compound	symmetry	system	method	remark	result
amorphous indium gallium oxide with an atomic In:Ga ratio of 1:1	-	O atom (neighbours Ga at 1.88 Å (which has 4 O), Ga at 1.91 Å (4 O), In at 2.18 Å (5 O), In at 2.26 Å (5 O)), sample 8, generated by quenching, no defect introduced	LAK ΔSCF on r2SCAN geometries	not checked against measurements; a learned potential made the glass	O 1s chemical shift in binding energy, referenced to the average of all O sites in the defect-free film 0.94 eV
monoclinic ZrO$_{2}$	P2$_{1}$/c	Cl-for-O substitution, charge +1, at a 3-fold site of O, C1 symmetry, atom: the defect's Cl, with 3 Zr and 9 O as neighbours	r2SCAN	-	on-site force constant along the stiffest axis (all other atoms fixed) 24.5 eV/Å²; on-site force constant along the intermediate principal axis (all other atoms fixed) 9.83 eV/Å²; minimum principal value of the onsite force-constant tensor Φ$_{ii}$ (all other atoms clamped) 4.75 eV/Å²